Simulation summary

At the BEEF-vdW level, a Co dopant on a Ni site (Co_Ni) in nickel tin antimonide (NiSnSb) (No. 31) (1/8 substitution) shows a density of states within about 0.4 eV of the Fermi energy of 0.450 states/eV per atom.
According to vdW-DF-cx, Ti8C3P2N3 (P-3m1) (remark: doubtful: it includes the strain energy of another functional's geometry) has a ΔEf of -1.42 eV per atom.
According to DFT-PBEsol, KAgF3 (I4/mcm) has a unit cell dimension a of 6.112 angstrom, a cell length c of 8.594 angstrom, a ρ_calc of 4.220 g/cm3, a mean NN distance of 2.331 angstrom and an average bond length from K to its 12 closest atoms of 3.050 angstrom.
At the DFT-r2SCAN level, the (010) surface of CoPt2Cu4 (Immm) (7.2 Å film) shows a work function of 4.79 eV.
At the DFT-r2SCAN level, a neutral B vacancy in Al6BAs7 (R3m) (56-atom cell) shows a net spin magnetization integrated over the cell of 1 Bohr magnetons and a maximum spin magnetic moment on a single atom of 0.101 Bohr magnetons.
According to DFT-PBEsol, the (100) surface of Co2NiAl (I-4m2) (7.3 Å film) has a work function of 4.79 eV.
At the DFT-PBEsol level, zirconium niobium iron phosphide (ZrNb3Fe4P4) (No. 6) shows a speed of sound (longitudinal, polycrystalline) of 7.581 km/s, a transverse elastic wave velocity in the polycrystal of 4.304 km/s and a Debye temperature from elastic constants of 610.8 K.
According to DFT-r2SCAN, HfZrTi2Al3 (Amm2) has a ρ_calc of 5.967 g/cm3, a mean NN distance of 2.679 angstrom, an average bond length from Hf to its 15 closest atoms of 3.117 angstrom and an average bond length from Zr to its 15 closest atoms of 3.118 angstrom.
According to DFT-r2SCAN, intermetallic BaPtZn (No. 194) has a density of states within about 0.4 eV of the Fermi energy of 0.417 states/eV per atom.
According to r2SCAN+rVV10, the (0001) surface of Ba3MnN3 (P63/m) (5.4 Å film) (remark: doubtful: it includes the strain energy of another functional's geometry) has a surface energy σ of 0.61 J/m².
According to DFT-HSE06, the (100) surface of RhAl8 (I4/mmm) (16.8 Å film) (remark: doubtful: it includes the strain energy of another functional's geometry) has a surface energy σ of 1.06 J/m².
According to DFT-r2SCAN, CaTaNO2 (Pmc21) has a ΔEf of -2.67 eV per atom.
At the DFT-PBEsol level, a (0001) film of Fe (≈8-Å-thick layer) shows a work function of 5.35 eV.
According to DFT-PBEsol, tin zinc mercury sulfide (SnZnHg2S4) (No. 111) (remark: doubtful: the cell and its end members may not have kept one structure) has an energy of mixing ΔE_mix (reference states: SnHg3S4 and SnZn3S4, both in space group P-43m) of -4.590 meV/atom.
At the DFT-HSE06 level, the (10-10) face of intermetallic Sc3RhIn3Sn2 (No. 189) (12.7 Å thick) shows a work function of 3.79 eV.
According to PET-OMat-S (machine-learned potential), intermetallic Au8Ag3 (No. 12) has a lowest optical-branch frequency at the BZ center (negative for an imaginary mode) of 35.05 1/cm.
At the DFT-PBEsol level, the (010) face of zirconium cobalt germanide (ZrCoGe) (No. 62) (9.7 Å thick) shows a surface energy σ of 2.38 J/m².
According to DFT-PBEsol, intermetallic Zr3NbBi (No. 12) has an average volume per atom of 22.0 Å3/atom.
According to DFT-r2SCAN, As substituting for Si (site 1 of 8) in SnSi8C (P1) (1 in 32) has a unit cell dimension a of 3.771 angstrom, a unit cell dimension b of 5.322 angstrom, a cell length c of 10.06 angstrom, a mean dopant–neighbour distance over the 4 closest atoms of 2.505 angstrom and a change in cell volume per atom of 0.269 %.
According to DFT-HSE06, CaBiS2Cl (C2/m) has a theoretical lowest direct bandgap of 3.032 eV.
At the DFT-PBEsol level, a (001) film of tantalum molybdenum boride (TaMoB) (around 8 Å in thickness, indices relative to the ordered structure's axes, outermost Mo exchanged for Ni) shows a mean NN distance of 2.193 angstrom, a thickness between the outermost atoms of 6.045 angstrom and a nearest-neighbor distance between a substituted site and the rest of the film of 2.481 angstrom.
At the PBEsol+DMFT level, TiCoNi6 (P4/mmm) shows a theoretical electronic band gap of 0.00 eV.
At the r2SCAN+rVV10 level, Ga13Pb2Al10N25 (P1) (middle pair) shows a pair association energy (negative favors association) of -0.158 eV.
According to DFT (LDA), a neutral As vacancy (site 1 of 5) in Ga6Al2P3As5 (Pm) (32-atom cell) (remark: doubtful) has a net spin magnetization integrated over the cell of 0.002 Bohr magnetons and a maximum spin magnetic moment on a single atom of 0.000 Bohr magnetons.
At the DFT-PBEsol level, Bi substituting for Pb (7-fold site) in Pb3Zr2TiO9 (Cm) (1 in 9) (remark: doubtful: the moment doesn't fit the electron count, so bands are partly filled on this k-mesh) shows a net spin magnetization integrated over the cell of 0.667 Bohr magnetons and a maximum spin magnetic moment on a single atom of 0.119 Bohr magnetons.
At the HSE12 level, Ni5CuGe2 (Pbam) shows a density of states within about 0.4 eV of the Fermi energy of 0.279 states/eV per atom.
At the PET-OMat-S (machine-learned potential) level, zirconium nickel sulfide (Zr4NiS8) (No. 12) shows a K0 of 53 GPa.
At the PET-MAD-S 1.6 (machine-learned potential) level, the (010) surface of InGaP2 (Pmc21) (13.9 Å film) shows a surface energy σ of 0.71 J/m².
At the MS0 level, an Al dopant on a Si site (Al_Si) in MgInSiN3 (No. 9) (1/8 substitution) (remark: doubtful: it includes the strain energy of another functional's geometry) shows a ΔE_sub of 1.87 eV.
At the DFT-HSE06 level, the (010) face of iridium boride (Ir3B2) (No. 43) (12.0 Å thick) (remark: doubtful: it includes the strain energy of another functional's geometry) shows a surface energy σ of 2.89 J/m².
At the r2SCAN+SOC level, a Pb dopant on an In site (Pb_In) in intermetallic Yb2Pd2In (No. 127) (1/6 substitution) (remark: doubtful: the average over energy may be far from the value at the Fermi level itself, and can even change the other way) shows a density of states within about 0.4 eV of the Fermi energy of 3.912 states/eV per atom.
At the MS-B86bl level, the (10-10) surface of HfN (P63/mmc) (10.8 Å film) shows a density of states within about 0.2 eV of the Fermi energy of 0.370 states/eV per atom.